Computed values

With PBE+D3, we obtain for chalcopyrite AgFeSe2 (I-42d) a spin moment of iron of 2.99 μB.

Calculations on B2 TiNi (Pm-3m) with B3LYP yield a cell parameter a of 3.046 Å. Experimentally, it has a = 3.015 Å (B2, 298 K).